DFT results

formula  system  functional  remark  isotropic S-33 hyperfine coupling of the atom with the most spin (charge state +1) [MHz]
oxygen-vacancy–sulfur complex near the interface of an amorphous HfO2 film on amorphous SiO2  0.3 Å from interface 1 on the amorphous HfO2 side  HSE06  one site in one model; this method missed its lab check  22.1
oxygen-vacancy–sulfur complex near the interface of an amorphous HfO2 film on amorphous In2O3  0.0 Å from interface 1 on the amorphous HfO2 side  HSE06  one site in one model; this method missed its lab check  84.7